Formula & Space group & System & Method & Result \\
\hline
Co2PdNiGe4 & Pm & with the lattice vectors of Pt2PdNiGe4 & DFT-PBEsol & DOS near EF (about ±0.2 eV) 0.471 states/eV per atom \\
Ni3Hg2Ga & P4/mmm & with the lattice vectors of Ni3Zn2Ga & DFT-PBE & DOS near EF (about ±0.2 eV) 0.451 states/eV per atom \\
SnCdSeTe & Pm & with the lattice vectors of SnGeSeTe & DFT (LDA) & DOS near EF (about ±0.2 eV) 0.167 states/eV per atom; mean Fermi speed 6.978 10⁵ m/s \\
CoNiAl2 & P4/mmm & pressurized to 3 GPa & DFT-PBE & DOS near EF (about ±0.2 eV) 0.573 states/eV per atom; mean Fermi speed 3.693 10⁵ m/s \\
MgIrP2 & R3m & - & optB88-vdW & DOS near EF (about ±0.2 eV) 0.499 states/eV per atom; mean Fermi speed 4.936 10⁵ m/s \\
ordered Ge0.75Sn0.25 & P-4m2 & - & revPBE & DOS near EF (about ±0.2 eV) 0.058 states/eV per atom \\
W3Nb2 & I4/mmm & with the lattice vectors of W3Mo2 & DFT-PBE & DOS near EF (about ±0.2 eV) 0.502 states/eV per atom \\
1T-TaS2 & P-3m1 & - & DFT (LDA) & DOS near EF (about ±0.2 eV) 0.483 states/eV per atom; mean Fermi speed 5.417 10⁵ m/s \\